DFT results

According to TM, tetragonal Ti<sub>2</sub>Ag<sub>3</sub>AuGa<sub>2</sub> in P4mm (remark: doubtful: it includes the strain energy of another functional's geometry) has an energy of mixing from TiAu2Ga and TiAg2Ga in the P4/mmm structure of -7.216 meV/atom.